SnHgTeSe (Cm, No. 8) by DFT (r2SCAN) → E_f -0.19 eV atom⁻¹
TiMo2Nb3C3 (R3) by DFT (r2SCAN) → E_f -0.51 eV atom⁻¹